crystal & symmetry & system & method & remark & result \\
\hline
AlSb (F-43m) with Te on 6.25% of the Sb sites (1.1×10²¹ cm⁻³) & - & periodic array of neutral dopants, at the undoped r2SCAN+rVV10 lattice, no spin-orbit coupling & TASK on r2SCAN geometries & not checked against measurements; the sampled k-points may miss some valleys & Fermi level position above the CBM 0.297 eV \\
a shorted capacitor of polar (Pca21) Hf0.5Zr0.5O2 (001) between O-ended IrO2(100) electrodes & - & 8 cation planes thick, ordered alloy, rutile IrO2 strained to fit the film, abrupt single-domain model, polarization counted from cubic fluorite, with 1/2 O added for each outermost cation at its top interface, polarized toward the top interface, reached by spontaneous reversal from the opposite polarity & spin-polarized r2SCAN+rVV10 on geometries relaxed without spin & not checked against measurements; the reference film became distorted at an interface; includes any change in the interface's reconstruction & energy change from the stoichiometric interface (relative to O2 at 0 K, uncorrected, with the stoichiometric capacitor polarized the opposite way) -0.28 eV per O added \\
surface step Ru(C6H6)(ads) → Ru(ads) + C6H6(ads) on RuAl(110) with mixed Al/Ru termination & - & - & harmonic transition-state theory on r2SCAN+rVV10//rev-vdW-DF2 & the same calculation in rev-vdW-DF2 missed its lab check on barriers; the slab's lower magnetic state isn't used & log₁₀ of the forward rate constant kf (s⁻¹) at 200 °C 1.7; log₁₀ of the forward rate constant kf (s⁻¹) at 300 °C 3.4; log₁₀ of the forward rate constant kf (s⁻¹) at 400 °C 4.7; log10(k_rev/s⁻¹) at 300 °C, per site at unit coverages 8.1 \\
clean β-Ga2O3(010) slab & - & band of the antisymmetric deformation of CH3 bonded to N (4 modes per cell) at the reacting site after the step SiMe3(NMe2) → SiMe3* + NMe2*, 1.4 nm² surface cell & DFT (PBEsol) & not checked against measurements; the product may have lower forms; rough, from few k-points & total in-plane IR intensity per cell (both components added) 50 km/mol \\
sphalerite-type CdTe & - & sodium–chlorine complex (Na_Cd–Cl_Te), charge 0, C3v symmetry, atom: the defect's Cl, with 1 Na and 3 Cd as neighbours & DFT (r2SCAN) & the cell may be too small & on-site IFC along the stiffest principal axis (rest of the lattice fixed) 2.58 eV/Å²; on-site force constant along the intermediate principal axis (all other atoms fixed) 1.48 eV/Å²; lowest eigenvalue of the single-atom Hessian (all other atoms frozen) 1.38 eV/Å² \\
the reaction CHCF* → CCF* + H* on Ir(100) & - & - & r2SCAN+rVV10//rev-vdW-DF2 & the same calculation in rev-vdW-DF2 missed its lab check & ETS − EIS, with the adsorbed reactant as initial state 1.16 eV; TS energy vs. gas-phase reactant -3.65 eV \\
a-InGaO (In:Ga = 3:1) & - & In atom (bonded to 6 O; 2.57 Å from the defect) at interstitial H (charge -1; as a hydroxyl; nearest metals In at 2.4 Å, In at 2.6 Å, In at 2.8 Å, In at 2.8 Å and In at 3.5 Å) & DFT (r2SCAN) & not checked against measurements; a learned potential made the glass; it may ionize in a larger cell; metals trap two of the electrons, and in HSE06 such forms are almost never as stable as charge +1; includes a lasting rearrangement of the glass; without the cell's charged background, about 0.2 eV higher per unit of positive charge; with the core hole its sign may differ & initial-state indium 1s core-electron binding energy minus its mean value in the film without defects 0.14 eV; In 1s binding energy shift in the initial-state approximation, relative to the same atom without the defect 0.15 eV \\
C_Si–H complex near the SiO2/4H-SiC(11-20) interface & - & 2.3 Å on the 4H-SiC side of interface 1 & hybrid DFT (HSE06) & one site in one model & total spin magnetisation in charge state 0 1 μ_B; highest Hirshfeld atomic spin density, on C, q = 0 0.43 μ_B \\
a-GaZnO (Ga:Zn = 1:5) & - & Zn atom (bonded to 4 O; 3.18 Å from the defect) at an O vacancy with one H 2.8 Å away (charge -1; as H on metal; the missing O was bonded to 1 Ga and 2 Zn; the metals nearest to the vacant site are Zn at 1.5 Å, Ga at 1.6 Å, Zn at 1.9 Å, Zn at 3.2 Å and Zn at 3.5 Å) & LAK on r2SCAN geometries & such values missed their lab check; a learned potential made the glass; metals trap two of the electrons, and in HSE06 such forms are almost never as stable as charge +1 & ⁶⁷Zn NMR quadrupolar coupling parameter C_Q -19.4 MHz \\
monoclinic HfO2 & P2_1/c, monoclinic & indium–fluorine complex (In_Hf–F_O), charge -2, on the O site with 3 Hf at 2.04 to 2.14 Å, atom: Hf with 6 O at 2.00 to 2.33 Å and 1 F at 2.33 Å, 2.2 Å from the defect & DFT (r2SCAN) & - & ground-state Bader charge of Hf 2.57 e; Bader charge difference Δq of Hf (defective minus pristine crystal) -0.08 e \\
unpassivated (110) face of rutile-structured SnO2 & - & ordered monolayer of the thiol C11H24S (R-SH → RS* + H*, R = undecyl, H* on a surface anion), 4.66 × 10¹⁴ molecules/cm², 2 per cell & r2SCAN+rVV10 on rev-vdW-DF2 geometries & not checked against measurements; sensitive to the slab's thickness & ΔE_rxn per molecule (vs uncoated surface + gas, negative if favourable) -2.23 eV \\
c-In2O3 & - & zinc–gallium complex (Zn_In–Ga_In), charge 0, spin 1/2, on the In site with 6 O at a mean 2.18 Å and the In site with 6 O at a mean 2.19 Å, about C1 symmetry, nucleus: O with 4 In at 2.13 to 2.27 Å, 2.71 Å from the atom with the most spin & hybrid DFT (HSE06) & a lower, rearranged state exists & p-orbital spin population in the atom's PAW sphere 0.053 electrons \\
the reaction MoF6* → MoF5* + F* on Mo/Si-terminated tetragonal MoSi2(110) & - & - & harmonic transition-state theory on RPBE//rev-vdW-DF2 & DFT didn't follow the whole path & log₁₀ of the forward rate constant kf (s⁻¹) at 200 °C 8.2; log₁₀ of the forward rate constant kf (s⁻¹) at 300 °C 9.0; log₁₀ of the forward rate constant kf (s⁻¹) at 400 °C 9.6; log10(k_rev/s⁻¹) at 300 °C, per site at unit coverages -1.7; log10 of the fraction of gas-phase collisions with the surface that lead to reaction at 300 °C 0.0 \\
a-InGaZnO (In:Ga:Zn = 1:3:6) & - & Zn atom (bonded to 4 O; 3.14 Å from the defect) at interstitial H (charge -1; as a hydroxyl; nearest metals Zn at 2.4 Å, Ga at 2.4 Å, Ga at 2.6 Å, Ga at 2.8 Å and Zn at 3.1 Å) & DFT (r2SCAN) & not checked against measurements; a learned potential made the glass; metals trap two of the electrons, and in HSE06 such forms are almost never as stable as charge +1; without the cell's charged background, about 0.2 eV higher per unit of positive charge; with the core hole its sign may differ & initial-state zinc 1s core-electron binding energy minus its mean value in the film without defects -0.10 eV; Zn 1s binding energy shift in the initial-state approximation, relative to the same atom without the defect -0.06 eV \\
β-Si3N4(0001) (NH2: 6.0 nm⁻², NH: 6.0 nm⁻²) & - & band of the bend of NH bonded to two Si (mixed with the antisymmetric Si-N stretch of NH bonded to two Si; the 2nd highest in wavenumber of 3 such; one mode per cell) at the reacting site after the step N-H* + HfBr4 → N-HfBr3* + HBr, 1.5 nm² surface cell & rev-vdW-DF2 & such values missed their lab check in r2SCAN+rVV10; the product may have lower forms & ω_harm 1127 cm⁻¹ \\
AlAs & F-43m & Mg on Al's site at the As core of the 30° Shockley partial, Burgers vector 1/6⟨112⟩, line along ⟨110⟩, glide plane (111), core structure: glide set, with its core atoms paired along the line, one defect per 16.1 Å of line & DFT (r2SCAN) & this method missed its lab check in Si; includes the potential of a charged line, which depends on the cell & dislocation binding energy for a Fermi level 0.69 eV above the valence band maximum, positive if attractive 0.56 eV; dislocation binding energy for a Fermi level 1.05 eV above the valence band maximum, positive if attractive 0.56 eV \\
InGaZnO4 & P2/m & Al on Ga's site next to a vacancy of Zn, with its cations ordered, net spin 0 μB at charge 0 and 1 μB at charge -1, in a metastable form at charge 0 & DD-r2SCAN & one charge is never the lowest (negative U); may be a broken-symmetry spin state; such values missed their lab check & E_rel (q = 0, from the q = -1 geometry) 1.01 eV; E_rel (q = -1, from the q = 0 geometry) 1.47 eV \\
Si(CH3)F2–OSiH3 + H3O⁺(aq) (Si–O acid hydrolysis, low-k OSG cluster model) & - & with 3 extra explicit water molecules and 1 M etchant, via an associative route & PBE0-D3(BJ)/SMD//B3LYP-D4 & this method missed its lab check; probably too high, as the hydronium must stay beside the bond & free energy of the pre-reaction complex with respect to the isolated reactants at 25 °C 36.4 kJ mol⁻¹; ΔG for forming the first intermediate, an adduct, from the separate reactants at 25 °C 87.4 kJ mol⁻¹; Gibbs free energy of the second transition state (H transfer) relative to the separated reactants at 25 °C 96.3 kJ mol⁻¹; relative Gibbs energy of the adduct INT2 (25 °C, separated reactants as zero) 88.2 kJ mol⁻¹; ΔG(separated reactants → product complex) at 25 °C 51.4 kJ mol⁻¹ \\
rutile GeO2 & P4_2/mnm, tetragonal & nitrogen–arsenic complex (N_O–As_Ge), charge +1, spin 1/2, about Cs symmetry, nucleus: Ge with 5 O at 1.85 to 1.94 Å and 1 N at 1.93 Å, 1.93 Å from the atom with the most spin & r2SCAN on HSE06 geometries & the isotropic part lacks core polarization & ⁷³Ge isotropic HF parameter a 16.4 MHz; uniaxial part (A∥ − A_iso)/2 of the Ge-73 hyperfine tensor 0.53 MHz \\
additional gallium atom in the amorphous TaN matrix & - & atom relaxed after insertion at the largest voids, unweighted mean over sites & RPBE on r2SCAN geometries & the same calculation in r2SCAN missed its lab check; a learned potential made the glass; the glass settled further at some sites; an estimate, as the glass settled further at some sites; single hops understate the barrier to diffusion & dissolution energy at the saddle point of the lowest-barrier hop, relative to bulk Ga 3.04 eV \\
a-SiO2 (4.1 Si-CH3/nm²) & - & Hf atom (in C12H28HfO4; bonded to 4 O, and to O of the surface) of reacted Hf(OiPr)4 (split into C9H21HfO3 (on O) and C3H7O (on Si)), at a coverage of 0.34/nm² & PBEsol ΔSCF on r2SCAN+rVV10 geometries & its lab check passed, but had no case like this; one small patch, and a learned potential made the glass; its calibration, in a metal, may not carry over; other products may be lower; less sure for a transition metal in a compound & Hf 4f7/2 core ionization energy (relative to the vacuum level of the surface with no adsorbate, calibrated using one experimental peak) 20.89 eV \\
amorphous In-Ga oxide (In:Ga = 1:1) & - & In atom (neighbours O at 2.15, 2.15, 2.16, 2.26, 2.30 and 2.37 Å; nearest metal Ga at 3.04 Å; 3.56 Å from the defect) at interstitial H (charge +1; as a hydroxyl; nearest metals Ga at 2.4 Å, Ga at 2.4 Å, In at 2.8 Å, In at 2.9 Å and Ga at 3.0 Å) & DFT (r2SCAN) & not checked against measurements; a learned potential made the glass; includes a lasting rearrangement of the glass; without the cell's charged background, about 0.2 eV higher per unit of positive charge; with the core hole its sign may differ & initial-state indium 1s core-electron binding energy minus its mean value in the film without defects 0.56 eV; In 1s binding energy shift in the initial-state approximation, relative to the same atom without the defect 0.59 eV \\
shorted FeCAP made of (001)-oriented Pca21 Hf0.5Zr0.5O2 and (111)-oriented, titanium-terminated TiN electrodes & - & 8 cation planes thick, ordered alloy, rock-salt TiN strained to fit the film, abrupt single-domain model, polarization counted from cubic fluorite, with 1/2 O removed and 1/2 F added for each outermost cation at its top interface, polarized away from the top interface & PBEsol on r2SCAN+rVV10 geometries & not checked against measurements; the film became distorted at an interface; the reference film became distorted at an interface; includes any change in the interface's reconstruction & energy change from the stoichiometric interface (relative to O2 and F2 at 0 K, uncorrected) 0.92 eV per O replaced \\
ordered Hf0.5Zr0.5O2 & Pc, monoclinic & carbon–aluminum complex (C_O–Al_Hf), polar orthorhombic phase, Hf and Zr in alternate (001) planes, charge 0, at a 3-fold site of O, C1 symmetry, local vibrational mode: the 2nd highest of 2 & PBEsol at r2SCAN's lattice & its lab check passed, but had no case like this; may lie within the host's longitudinal optical band & harmonic vibrational wavenumber 809 cm⁻¹ \\